Simulation summary

| Crystal | System | Functional | ECN of O | Mean bond length at O sites [angstrom] |
|---|---|---|---|---|
| Al- and Ta-codoped o-HfO2 (Pca2₁), Al at 6.25% and Ta at 6.25% of the cation sublattice | clamped to the polar phase's (001) plane at 0% biaxial strain, in its own lowest orientation, one quasi-random Hf28Al2Ta2O64 cell | r2SCAN+rVV10 | 3.3 | 2.105 |